Computed values

With PBE, we obtain for rhombohedral MgGeN2 [R3m] a formation energy of -0.3 eV/atom. Calculations on hexagonal PdPt5 [P-6m2] with PBE yield a formation energy of 0.0 eV/atom. Calculations on trigonal NbVC [P3m1] with PBEsol (remark: doubtful: it includes the strain energy of another functional's geometry) yield a formation energy of -0.5 eV/atom. With r²SCAN, we obtain for rhombohedral Ba2SrWO6 [R-3] a formation energy of -3.0 eV/atom. Calculations on monoclinic CaLuAl4Ge4 [P2/m] with r²SCAN (remark: doubtful: it includes the strain energy of another functional's geometry) yield a formation energy of -0.4 eV/atom. With PET-OMAD-S (machine-learned potential), we obtain for AuAg12In3 [Pmmm] a formation energy of 0.0 eV/atom. With PET-OMat-S (machine-learned potential), we obtain for In2GaNAs2 [Cm] a formation energy of -0.1 eV/atom. With PBE, we obtain for AuAlSSe [Cc] a formation energy of -0.6 eV/atom.